When Bi2Fe2O7 (Ima2) is calculated with r²SCAN, the net magnetization is 0.00 μ_B/atom.
We ran r²SCAN on Sr2MoO5 (P21/c) and found that its formation enthalpy is -2.76 eV/atom.